Calculated properties

PdZnF4 in I-4, neutral native F interstitial, 24-atom cell by DFT-r2SCAN → net spin moment of the cell 1 μB, largest spin moment on one atom 0.322 μB